Calculated properties

formula & case & method & length of the V-Cl bond being cleaved [Å] & MBO(V–Cl) for the breaking bond & breaking Si–Si bond length [Å] & Mayer BO (Si-Si, breaking) & r_V–Si (forming bond) [Å] & Mayer bond order between the bond-forming V and Si atoms \\
\hline
transition state for the gas-phase silylation reaction VCl₄ + Si₂Cl₆ → V(SiCl₃)Cl₃ + SiCl₄ & reaction path with spin multiplicity 2 & ωB97X-D3(BJ) & 2.39 & 0.62 & 2.67 & 0.45 & 2.75 & 0.45 \\